First-principles data

A Zn-on-Si substitution in α-quartz SiO2 (P3221, no. 154) (μ_tot(q = -1) = 1 μB, μ_tot(q = -2) = 0 μB) was studied in HISS (remark: the carrier changes its orbital on the way; from an extrapolated curve; such barriers missed their lab check, and real ones can be far lower), where its classical barrier for hole capture at charge state -2 (configuration-coordinate diagram) equals 1.26 eV. Within DD-PBE0 on HSE06 geometries, a defect pair of the O interstitial and the F interstitial in diamond cubic Si (charge 0, spin 1/2, about Cs symmetry, nucleus: Si with 3 Si at 2.31 to 2.33 Å and 1 F at 2.40 Å, with the most spin) (remark: this charge is never the stable one; the isotropic part lacks core polarization) is found to have an isotropic ²⁹Si hyperfine parameter A_iso of -112 MHz and an A_dip(²⁹Si) (A∥ = A_iso + 2A_dip) of -39.0 MHz.